Compound & Symmetry & System & Theory & Remark & Result & lab value \\
\hline
NbAlBa$_2$O$_6$ & Fm$\bar{3}$m, no. 225 & - & PBEsol & - & Debye temperature from elastic wave velocities 569.9 K & - \\
GeS & R3m & - & PBE & - & Debye temperature from elastic wave velocities 308.9 K & - \\
hcp Ni & P63/mmc & - & MACE-MPA-0 (machine-learned potential) & - & Debye temperature from elastic wave velocities 460.0 K & Ni (phase not stated): Debye temperature = 450 K (limit as T approaches 0 K) \\
AlN & - & - & PBEsol & - & Debye temperature from elastic wave velocities 914.6 K & Debye temperature = 1150 K (wurtzite) \\
SnSi$_3$ & P$\bar{4}$m2, no. 115 & - & PBE & - & Debye temperature from elastic wave velocities 417.7 K & - \\
h-ScN & P63/mmc & - & PBE & - & Debye temperature from elastic wave velocities 614.1 K & ScN (Fm-3m): Debye temperature = 721 K \\
NbTaP$_2$ & Pmma, no. 51 & - & PBEsol & - & Debye temperature from elastic wave velocities 369.3 K & - \\
GeZrO$_4$ & Cmmm, no. 65 & - & PBEsol & - & Debye temperature from elastic wave velocities 648.1 K; hole effective mass (harmonic mean over directions) 1.686 mₑ & - \\
ScGa2N3 & Imm2 & - & PBEsol & - & Debye temperature from elastic wave velocities 508.1 K & - \\
Bi$_2$LaO$_4$Cl & P4/mmm, no. 123 & - & PBEsol & - & Debye temperature from elastic wave velocities 249.1 K & - \\
CSi$_7$ & P$\bar{4}$m2, no. 115 & - & r2SCAN & - & Debye temperature from elastic wave velocities 711.5 K & - \\
TaCuO$_3$ & R$\bar{3}$c, no. 167 & - & PBEsol & - & Debye temperature from elastic wave velocities 382.4 K & - \\
GeSi$_9$ & Cm, no. 8 & - & PET-MAD-S 1.6 (machine-learned potential) & - & Debye temperature from elastic wave velocities 547.2 K & - \\
Ga$_2$In$_2$SbAs$_3$ & Pm, no. 6 & - & PBEsol & doubtful & Debye temperature from elastic wave velocities 255.1 K & - \\
In$_3$O$_4$ & Fd$\bar{3}$m, no. 227 & - & PBE & - & Debye temperature from elastic wave velocities 319.0 K & - \\
B4Al2P5As & Pmm2 & - & PET-MAD-S 1.6 (machine-learned potential) & - & Debye temperature from elastic wave velocities 723.5 K & - \\
zincblende CoN & - & - & PBEsol & - & Debye temperature from elastic wave velocities 464.2 K & - \\
rocksalt GeSe & - & - & rVV10 & - & Debye temperature from elastic wave velocities 321.4 K & - \\
SiSe$_2$ & I$\bar{4}$2d, no. 122 & constrained to the GeSe$_2$ lattice & PBE & - & Debye temperature from elastic wave velocities 200.6 K & - \\
NaAsF4 & R-3m & - & LDA & - & Debye temperature from elastic wave velocities 388.1 K & - \\
Al$_2$Ga$_4$P$_5$As & Pmm2, no. 25 & - & PET-MAD-S 1.6 (machine-learned potential) & - & Debye temperature from elastic wave velocities 425.7 K & - \\
SnSi4Ge5 & Cm & - & SevenNet-0 (machine-learned potential) & - & Debye temperature from elastic wave velocities 278.5 K & - \\
SiGe & Pmm2, no. 25 & - & SevenNet-l3i5 (machine-learned potential) & - & Debye temperature from elastic wave velocities 379.2 K & - \\
AlSc$_3$N$_4$ & Pmmm, no. 47 & - & r2SCAN & - & Debye temperature from elastic wave velocities 937.4 K & - \\
GeSi$_4$C$_5$ & I$\bar{4}$m2, no. 119 & - & PBEsol & - & Debye temperature from elastic wave velocities 1018 K & - \\
SrCu2S2 & I4/mmm & - & AM05 & - & Debye temperature from elastic wave velocities 317.9 K & - \\
Zn$_4$SSe$_2$Te & P3m1, no. 156 & - & PBE & - & Debye temperature from elastic wave velocities 261.3 K & - \\
Sn$_2$AuRhZr$_2$ & R3m, no. 160 & - & PBEsol & - & Debye temperature from elastic wave velocities 305.7 K & - \\
ScAlO3 & R32 & R32 order with 88% unlike pairs & rigid-ion Morse (force field) & - & Debye temperature from elastic wave velocities 790.9 K & - \\
MgHgZn3S5 & R3m & - & PW91 & - & Debye temperature from elastic wave velocities 270.3 K & - \\
Al$_2$TaTi & C2/m, no. 12 & - & LDA & - & Debye temperature from elastic wave velocities 414.9 K & - \\
PtZr$_3$S$_8$ & R$\bar{3}$m, no. 166 & - & PBE & - & Debye temperature from elastic wave velocities 263.2 K & - \\